First-principles data

At the a model fitted to full electron-phonon transport (PBEsol, on bands fitted to HSE06's) level, CaSnN₂ (R3̄m) (carriers: electrons) shows an optimal orientation-averaged n-type S²σ from a model fitted to full e-ph matrix elements of 10 μW/(cm K²).
According to r2SCAN, the (110) surface of double perovskite Cs₂AgInF₆ (Fm3̄m) has a surface energy of 0.37 J/m².